We ran r2SCAN+rVV10 on GaSn3As5 (C222) and found that its V/N is 26.4 Å^3/atom.

We ran r2SCAN on Ga$_{2}$HfO$_{5}$ (P2/m) and found that its V/N is 11.9 Å^3/atom.

When CrRhGe (P-62m) is calculated with r2SCAN, the V/N is 14.8 Å^3/atom.

We ran r2SCAN+D4 on W$_{3}$Te$_{2}$S$_{12}$ (P1) and found that its V/N is 24.7 Å^3/atom.

We ran r2SCAN+rVV10 on CoTa$_{2}$S$_{6}$ (C2/m) and found that its V/N is 18.7 Å^3/atom.

We ran r2SCAN+rVV10 on NiRh$_{2}$Sb$_{3}$ (P2$_{1}$/m) (NM calculation) and found that its V/N is 18.0 Å^3/atom.

When CaNiIn2O5 (P2/m) is calculated with r2SCAN+U, the V/N is 12.0 Å^3/atom.

We ran r2SCAN+rVV10 on NbAsO3 (P-1) and found that its V/N is 14.2 Å^3/atom.